DFT results

Task: estimate the PBEsol result for Fe substituting for Cu in Au3Cu (space group P4/mmm) (1 in 8).
Answer: lattice constant a 2.865 Å, lattice constant c 7.610 Å, mean distance from the doped site to its 12 nearest neighbours 2.728 Å and change in volume per atom 0.264 %